DFT results

CaAl2As2 [#166] by r²SCAN -> unit-cell parameter a 3.977 angstrom, c-axis length 25.50 angstrom, crystal density 3.478 g/cc, mean distance to the closest neighbouring atom 2.615 angstrom